Computed values

We ran PET-OMAD-S (machine-learned potential) on SnGe4SeTe4 (R3m) and found that its average volume per atom is 26.2 Å3/atom.